First-principles data

| compound | symmetry | theory | result |
|---|---|---|---|
| tetragonal LaCuAlGe₂ | I4̄m2 | r2SCAN | N_5d(EF) of La in states/(eV·La atom) 0.58; N_4f(EF) of La in states/(eV·La atom) 0.14; N_3d(EF) of Cu in states/(eV·Cu atom) 0.16; N_3p(EF) of Al in states/(eV·Al atom) 0.13; N_4s(EF) of Ge in states/(eV·Ge atom) 0.056; N_4p(EF) of Ge in states/(eV·Ge atom) 0.35 |
| Ru3Ir5 | Cmmm | r2SCAN | N_4d(EF) of Ru in states/(eV·Ru atom) 1.13; N_5d(EF) of Ir in states/(eV·Ir atom) 0.76 |
| Sc4In2O | I4/mmm | r2SCAN | N_3d(EF) of Sc in states/(eV·Sc atom) 0.29; N_5s(EF) of In in states/(eV·In atom) 0.006; N_5p(EF) of In in states/(eV·In atom) 0.056; N_2p(EF) of O in states/(eV·O atom) 0.006 |
| tetragonal NiCu₆Au | P4/mmm | r2SCAN | N_3d(EF) of Ni in states/(eV·Ni atom) 0.47; N_3d(EF) of Cu in states/(eV·Cu atom) 0.092; N_5d(EF) of Au in states/(eV·Au atom) 0.045 |